Computed values

[PBE+SOC] ε-HfH2(100) (I4/mmm), 5.2-Å-thick slab: surface energy γ = 1.8 J m-2
[DFT (LDA)] MgSnN2(11-20) (R3m), 6.7-Å-thick slab: surface energy γ = 1.6 J m-2
[PET-MAD-S 1.6 (machine-learned potential)] c-BN(110), 9.0-Å-thick slab: surface energy γ = 2.9 J m-2
[DFT (LDA)] TiSe (Pnma), (001) surface, 9.3 Å film (remark: doubtful: it includes the strain energy of another functional's geometry): surface energy γ = 1.4 J m-2
[DFT-PBEsol] WCoAl(0001) (P3_112), 10.7-Å-thick slab: surface energy γ = 2.1 J m-2
[PET-OMat-S (machine-learned potential)] AuCuSn2 (P-3m1), (10-10) surface, 14.7 Å film: surface energy γ = 0.6 J m-2
[DFT-PBEsol] monoclinic WP2(100), 14.8-Å-thick slab: surface energy γ = 1.8 J m-2
[PET-MAD-S 1.6 (machine-learned potential)] VIr3(100) (I4/mmm), 9.5-Å-thick slab: surface energy γ = 3.3 J m-2
[DFT-r2SCAN] CaZrSi2 (Amm2), (010) surface, 6.1 Å film (remark: doubtful: it includes the strain energy of another functional's geometry): surface energy γ = 1.6 J m-2
[DFT-PBEsol] IrCo2Al (Immm), (010) surface, 6.1 Å film: surface energy γ = 2.2 J m-2
[DFT (LDA)] CdMnTe2(11-20) (P-3m1), 6.1-Å-thick slab: surface energy γ = 0.5 J m-2
[DFT-PBEsol] ThMn2Ge2(100) (I4/mmm), 6.0-Å-thick slab: surface energy γ = 2.0 J m-2
[PW91] TaAs2(001) (C2/m), 13.5-Å-thick slab (remark: doubtful: it includes the strain energy of another functional's geometry): surface energy γ = 1.8 J m-2
[r2SCAN+rVV10] tetragonal BaO2(001) (I4/mmm), 13.7-Å-thick slab: surface energy γ = 0.5 J m-2
[WC] YVRu2(110) (P4/mmm), 8.7-Å-thick slab (remark: doubtful: it includes the strain energy of another functional's geometry): surface energy γ = 1.8 J m-2
[PW91] YAg2(100) (I4/mmm), 7.3-Å-thick slab (remark: doubtful: it includes the strain energy of another functional's geometry): surface energy γ = 1.2 J m-2
[PET-OMat-S (machine-learned potential)] ZrOSe(100) (P4/nmm), 5.5-Å-thick slab: surface energy γ = 0.9 J m-2
[DFT (LDA)] 4H-Cu(10-10) (P6_3/mmc), 6.7-Å-thick slab (remark: doubtful: it includes the strain energy of another functional's geometry): surface energy γ = 1.8 J m-2 [measured: Cu (fcc, Fm-3m): mean surface energy = 1.7 J/m²]
[PET-MAD-S 1.6 (machine-learned potential)] B2 W0.5Mo0.5(110) (Pm-3m), 17.9-Å-thick slab: surface energy γ = 3.2 J m-2
[SevenNet-0 (machine-learned potential)] WTi5C6(100) (C2/m), 12.8-Å-thick slab: surface energy γ = 1.9 J m-2
[DFT-PBEsol] Zr4AgCu(100) (C2/m), 17.1-Å-thick slab: surface energy γ = 2.3 J m-2
[PET-OMat-S (machine-learned potential)] In3P2Sb(100) (I-4m2), 6.5-Å-thick slab: surface energy γ = 0.5 J m-2
[DFT-PBEsol] Sr4As2O (I4/mmm), (100) surface, 4.8 Å film: surface energy γ = 0.6 J m-2
[DFT-PBEsol] Ru3Co(100) (Imm2), 4.0-Å-thick slab: surface energy γ = 3.4 J m-2
[revTPSS] TiO2-II(100) (Pbcn), 9.1-Å-thick slab (remark: doubtful: it includes the strain energy of another functional's geometry): surface energy γ = 1.4 J m-2 [measured: TiO2 (rutile, P42/mnm): mean surface energy = 2.2 J/m² (anhydrous surface)]
[SevenNet-0 (machine-learned potential)] SiGe2N4(010) (P2_1/m), 6.0-Å-thick slab: surface energy γ = 2.0 J m-2
[DFT-PBEsol] ordered Na0.5Li0.5VO3(001) (C2/c), 10.7-Å-thick slab: surface energy γ = 0.4 J m-2
[DFT-PBE] ordered PbSe0.5Te0.5(010) (Pmc2_1), 15.0-Å-thick slab (remark: doubtful: it includes the strain energy of another functional's geometry): surface energy γ = 0.2 J m-2
[PET-MAD-S 1.6 (machine-learned potential)] TiTaCAl(11-20) (R3m), 7.7-Å-thick slab: surface energy γ = 2.8 J m-2
[PET-OMat-S (machine-learned potential)] IrCoNiCu (Pmm2), (110) surface, 6.4 Å film: surface energy γ = 1.9 J m-2
[PET-OMat-S (machine-learned potential)] hcp Ni(0001), 4.0-Å-thick slab: surface energy γ = 1.9 J m-2 [measured: Ni (Fm-3m): mean surface energy = 1.82 J/m²]
[PET-OMAD-S (machine-learned potential)] Ta2CuAl(110) (Pmmm), 9.2-Å-thick slab: surface energy γ = 2.2 J m-2